Computed values

two-step thermal ALD of Mo on Mo(111) (first CpMo(CO)2(NO), then O₃) (doses: 10 Pa for 2 s then 100 Pa for 10 s, with 5 s purges) was studied in a mean-field microkinetic model on RPBE//rev-vdW-DF2 (worse than guessing on published processes) (remark: this model missed its lab check; the growth of metal is probably false, as such processes give oxides; the precursor already loosens a ligand as it lands; the model has no sink for the precursor's carbon, so any that stays limits growth; saturation is unsure, as dense layers rebuild the surface; near this end, the outcome rests on a by-product's vapour pressure, which is very unsure; near this end, etching may be this functional's error), where its minimum temperature of the ALD window, scanned from 50 to 400 °C equals 400 °C.
An O atom (bonded to 1 Ga and 3 Zn at 1.88 to 2.02 Å) in gallium zinc oxide (amorphous, 1 Ga per 2 Zn) (pristine, quenched model 6) was studied in r2SCAN with semicore states (remark: such values missed their lab check; a learned potential made the glass), where its electric quadrupole coupling constant C_Q of the O-17 nucleus equals 2.14 MHz.